{"compound": "HfZrO4", "space_group": "Pc", "system": "La replacing Hf complexed with C replacing O, polar orthorhombic phase, Hf and Zr in alternate (001) planes, charge +1, on the O site with 2 Hf at 2.12 to 2.24 Å and 2 Zr at 2.15 to 2.26 Å, atom: O with 1 C at 1.50 Å, 2 Zr at 2.18 to 2.32 Å and 2 Hf at 2.30 to 2.76 Å, 1.5 Å from the defect", "method": "DFT (r2SCAN)", "O Bader charge q (ground state) [e]": -1.21, "defect-induced change in the Bader charge on oxygen [e]": 0.13}